- V-Au compound V15Au (space group Pmmm): r2SCAN product of resistivity and electron mean free path along the least favourable axis 21.3 ×10⁻¹⁶ Ω m², current spin polarization -3 %
- indium tantalum niobium sulfide (In2Ta2NbS6) (space group R32): r2SCAN PDOS(EF) of indium 5s orbitals per eV per atom of In 0.020, PDOS(EF) of indium 5p orbitals per eV per atom of In 0.052, PDOS(EF) of tantalum 5d orbitals per eV per atom of Ta 0.65, PDOS(EF) of niobium 4d orbitals per eV per atom of Nb 0.76, PDOS(EF) of sulfur 3p orbitals per eV per atom of S 0.068